Calculated properties

[DFT-r2SCAN] SrMg5Ge3 (Pnma): formation energy = -0.44 eV/atom
[DFT-r2SCAN] Ti3Si (I-42m) (remark: the magnetic order is undecided): largest atomic moment = 0.36 μB, magnetisation = 0.00 T, size of the spin polarisation at Fermi level = 0.00 %